DFT results

monoclinic Ti2CoCu3Al2 in Pm, aluminum-site gallium (Ga_Al) (5-fold site), substitution level 1/8; r²SCAN (remark: doubtful: the result may have an error that comes from the set-up or the analysis); average distance from the impurity site to the 5 nearest atoms: 2.529 Å
monoclinic Tl2ZrBr6 in C2/m, thallium-site zinc (Zn_Tl), substitution level 1/8; r²SCAN; average distance from the impurity site to the 5 nearest atoms: 2.684 Å; ΔV_atom/V_atom: 1.980 %